Compound	Symmetry	System	Theory	Remark	Result
ordered CdSe0.5Te0.5	P3m1, #156	(11-20) face, 6.7 Å film	GGA-PBEsol	-	calculated band-gap energy 1.71 eV
SnGeSi8	R3m	-	GFN1-xTB (tight binding)	-	calculated E_gap (HOMO-LUMO) 0.119 eV
cobalt	-	(0001) thin film, about 8 Å thick, with Ir for the outermost Co	GGA-PBE	-	net magnetic moment μ 0.93 μB/atom
potassium triselenide	Cc, #9	arsenic replacing selenium (5-fold site), 1 in 18	GGA-PBEsol	-	lattice parameter a 7.514 Å; unit-cell parameter b 10.43 Å; c-axis length 7.500 Å; average distance from the impurity site to the 2 nearest atoms 2.389 Å; atomic volume change ΔΩ/Ω_0 0.703 %
Sc5InO9	Cm, #8	-	r²SCAN	-	hole effective mass (harmonic mean over directions) 1.271 m_e
RbLi2I3	Immm, #71	-	GGA-PBE	-	lattice parameter a 4.762 Å; unit-cell parameter b 6.214 Å; c-axis length 14.76 Å; mass density 3.651 g/cc; mean nearest-neighbour (NN) spacing 2.996 Å; average bond length from Rb to its 8 closest atoms 3.878 Å
InGaP2	P3m1	(11-20) surface, 10.0 Å film	HSE06@PBE	-	CBM depth below vacuum 3.62 eV
PtSeTe	P3m1	-	PBE+D3(BJ)	-	lattice parameter a 3.924 Å; c-axis length 4.896 Å
GeSiCSn	R3m, #160	antimony replacing tin, 1 in 7	PBE+D3(BJ)	-	substitution energy 1.42 eV
SnPbS2	P4/mmm, #123	(1 1 0) face, 11.7 Å film	GGA-PBE	-	CBM depth below vacuum 3.13 eV
zinc blende cadmium oxide	-	(1 1 0) face, 7.2 Å film	HSE	-	CBM depth below vacuum 4.85 eV
In2CN	R-3m	-	GGA-PBE	-	DOS within ~0.4 eV of E_F 0.417 states/eV per atom
B2 CoFe	Pm-3m	(110) surface, 5.9 Å film	DFT-LDA	doubtful: it includes the strain energy of another functional's geometry	γ_surf 3.15 J/m2
ordered NiGe0.5Si0.5	-	(100) thin film, about 9 Å thick, with Pd for the outermost Ge	GGA-PBEsol	-	DOS within ~0.2 eV of E_F 0.491 states/eV per atom
tantalum pentoxide	Pbam, #55	niobium replacing tantalum, 1 in 8	GGA-PBEsol	-	lattice parameter a 5.680 Å; unit-cell parameter b 12.01 Å; c-axis length 3.562 Å; average distance from the impurity site to the 5 nearest atoms 1.916 Å; atomic volume change ΔΩ/Ω_0 -0.148 %
niobium	Im-3m, #229	(1 1 1) face, 4.8 Å film	GGA-PBE	-	DOS within ~0.2 eV of E_F 0.910 states/eV per atom
FeNiB	Fmmm, #69	(1 1 0) face, 5.3 Å film	r²SCAN	-	WF 4.42 eV
CuGaS2	P3m1	-	SevenNet-0 (machine-learned potential)	-	second-order elastic constant C44 21.66 GPa
SrHfBiSb5	P4/mmm, #123	-	GGA-PBEsol	-	calculated band-gap energy 0.00 eV
Zr2CN	P4/nmm, #129	-	GGA-PBEsol	-	V/N 12.3 A^3/atom
cubic barium stannate	Pm-3m, #221	vanadium replacing tin, 25% V	PBE+U	-	total magnetic moment per cell 1 μ_B; max. atomic spin moment m_s 0.995 μ_B
Bi2SSeTe	R3m, #160	two-dimensional (2D) nanosheet, 1 layer	HSE06@PBE	-	calculated minimum direct energy gap 1.689 eV
PdZnAl4	R-3m	(11-20) surface, 6.2 Å film	GGA-PBEsol	-	mean nearest-neighbour (NN) spacing 2.535 Å; film thickness (nucleus to nucleus) 4.429 Å; shortest interatomic distance 2.498 Å
ordered InP0.8As0.2	Imm2, #44	(1 0 0) face, 8.5 Å film	GGA-PBE	-	VBM depth below vacuum 5.16 eV
Ga2TeS	R3m	sheet, 4 layers	SCAN	doubtful	VBM depth below vacuum 5.74 eV
TiTaCN	R3m, #160	neutral titanium-site vacancy, 28-atom cell	RPBE	-	DOS within ~0.4 eV of E_F 0.265 states/eV per atom
MgTiN2	Pnma, #62	vanadium replacing titanium, 12.5% V	mBJ	-	calculated largest gap near E_F 1.114 eV; calculated E_gap (HOMO-LUMO) 1.114 eV
IGZO	R3m, #160	germanium replacing gallium, 1 in 4	SevenNet-l3i5+D3(BJ) (machine-learned potential)	-	substitution energy 1.36 eV
MoNbS2Se2	P-6m2, #187	chlorine replacing selenium, 25% Cl	GGA-PBE	-	DOS within ~0.4 eV of E_F 0.602 states/eV per atom
InBAlAs3	Imm2, #44	(1 0 0) face, 9.6 Å film	PET-OMat-S (machine-learned potential)	-	γ_surf 0.47 J/m2
face-centered cubic magnesium	-	neutral native magnesium interstitial, 27-atom cell, from the pure elements	GGA-PBE	doubtful: it includes the strain energy of another functional's geometry	E_f 2.75 eV
HfZrTi2Ge4Si4	C222	-	revTPSS	-	V/N 15.7 A^3/atom